First-principles data

Q: What does DFT (r2SCAN) give for LaCuMnSe3 [P21/m]?
A: The rms vibrational amplitude of lanthanum along a single axis at T = 0 K is 0.037 Å, the rms vibrational amplitude of copper along a single axis at T = 0 K is 0.052 Å, the rms vibrational amplitude of manganese along a single axis at T = 0 K is 0.054 Å and the rms vibrational amplitude of selenium along a single axis at T = 0 K is 0.043 Å.

Q: What does DFT (r2SCAN) give for sodalite-type BGa₃Ge₃H₄Na₄O₁₂?
A: The rms vibrational amplitude of sodium along a single axis at T = 0 K is 0.068 Å, the rms vibrational amplitude of gallium along a single axis at T = 0 K is 0.040 Å, the rms vibrational amplitude of germanium along a single axis at T = 0 K is 0.038 Å, the rms vibrational amplitude of hydrogen along a single axis at T = 0 K is 0.169 Å, the rms vibrational amplitude of boron along a single axis at T = 0 K is 0.083 Å and the rms vibrational amplitude of oxygen along a single axis at T = 0 K is 0.062 Å.

Q: What does DFT (r2SCAN) give for apatite-type BrO₁₂Sr₅V₃?
A: The rms vibrational amplitude of strontium along a single axis at T = 0 K is 0.043 Å, the rms vibrational amplitude of vanadium along a single axis at T = 0 K is 0.040 Å, the rms vibrational amplitude of oxygen along a single axis at T = 0 K is 0.066 Å and the rms vibrational amplitude of bromine along a single axis at T = 0 K is 0.048 Å.

Q: What does DFT (r2SCAN) give for lithium peroxide (Li₂O₂) [P6̄m2]?
A: The rms vibrational amplitude of lithium along a single axis at T = 0 K is 0.084 Å and the rms vibrational amplitude of oxygen along a single axis at T = 0 K is 0.061 Å.